Computed values

When an O atom (bonded to 2 In and 1 Ga; 3.21 Å from the defect) at an O vacancy (charge 0; the missing O was bonded to 1 In and 2 Ga; nearest metals Ga at 1.5 Å, Ga at 1.7 Å, In at 2.4 Å, In at 3.2 Å and Ga at 3.6 Å) in amorphous InGaZnO4 (cooled at 3 K/ps) is calculated with HSE06 on r2SCAN geometries (remark: such values missed their lab check; a learned potential made the glass), the oxygen-17 quadrupolar coupling C_Q is 5.99 MHz.